Calculated properties

[r2SCAN] (Cu0.875In0.125)2O in Pn-3m, random alloy (remark: The cell didn't keep the structure that is given, since its atoms lie 0.33 Å (rms) from their sites and it was strained by 4%, so its values are those of a distorted form): heat of formation = -0.48 eV/atom
[HSE06] cubic CaF2, complex of a Na substitutional on Ca and a La substitutional on Ca (remark: the host may rearrange around La_Ca–Na_Ca(-2); the host may rearrange around La_Ca(-1)): binding energy (La_Ca (q = -1) + Na_Ca (q = -1) -> (La_Ca-Na_Ca) (q = -2), energy released on pairing) = -0.26 eV
[r2SCAN with HSE06 band edges] La4Bi2O9 in P1, N on O's site, site 1a at 0.82 0.83 0.17, in the growth that favours it most: defect formation energy at the valence band maximum (q = +3) = 0.90 eV, defect formation energy at the valence band maximum (q = +2) = 0.95 eV, defect formation energy at the valence band maximum (q = 0) = 3.81 eV, defect formation energy at the valence band maximum (q = -1) = 5.01 eV
[HSE06] 4H-CSi, complex of a missing Si atom and a B substitutional on C (remark: B_C–v_Si(-1) can rearrange into a lower defect; B_C–v_Si can rearrange into a lower defect; v_Si can rearrange into a lower defect): binding energy (B_C (q = -1) + v_Si (q = 0) -> (B_C-v_Si) (q = -1), energy released on pairing) = 1.44 eV
[r2SCAN] O6PbTi2 in C2/m, neutral missing Ti atom, at the Ti-rich extreme: total moment difference (final − initial) = 0.0 μB
[r2SCAN with HSE06 band edges] N3VZn2 in Cmc21, interstitial vanadium (remark: further charges may be stable): emission FWHM at 300 K for hole capture in charge state +2 = 0.38 eV
[r2SCAN with HSE06 band edges] ZnGeAsP in Cc, P on As's site, in the growth that favours it most: formation energy (E_F = E_g/2) = 0.01 eV
[r2SCAN+rVV10 with HSE06 band edges] In2Se2Te in I41md, missing In atom: trap level E_t − E_v (+1/-1) = 0.79 eV, trap depth E_c − E_t (+1/-1) = 1.41 eV, trap level E_t − E_v (-1/-3) = 1.77 eV, trap depth E_c − E_t (-1/-3) = 0.43 eV